DFT results

Formula & Space group & Case & Theory & Result \\
\hline
MgCsSbBr6 & P312 & under an applied pressure of 1.5 GPa & r2SCAN & computed band gap 3.16 eV \\
Au2In2S3Se & C2 & - & HSE06 & mean distance from the Au site to its 4 nearest neighbours 2.726 Å \\
HfSrN2 & P4/nmm & - & r2SCAN & density 7.349 g/cm³; mean distance to the nearest neighbour 2.166 Å; lattice constant a 4.020 Å; lattice constant c 8.226 Å; mean distance from the Hf site to its 5 nearest neighbours 2.117 Å \\
AlGa3As2Sb2 & P3m1 & - & optPBE-vdW & formation energy -0.25 eV/atom \\